First-principles data

MoW₂Si₅C₈ in #160 by PET-OMAD-S (machine-learned potential) → Hill-averaged shear modulus GH 90.82 GPa, isotropic Young's modulus in the Voigt–Reuss–Hill (VRH) scheme 239.4 GPa, elastic constant C11 355.8 GPa, elastic constant C12 135.9 GPa, elastic constant C13 137.0 GPa, elastic constant C33 455.5 GPa